{"formula": "non-crystalline InGaZnO4 formed by cooling at 270 kelvin per picosecond", "case": "O atom (bonded to 2 In and 1 Zn; 3.87 Å from the defect) at an O vacancy (charge 0; the missing O was bonded to 1 In, 1 Ga and 2 Zn; nearest metals Ga at 1.7 Å, In at 1.8 Å, Zn at 2.5 Å, Zn at 2.6 Å and Ga at 3.4 Å)", "xc": "LAK on r²SCAN geometries", "remark": "such values missed their lab check; a learned potential made the glass", "quadrupole coupling C_Q of ¹⁷O [MHz]": 5.32}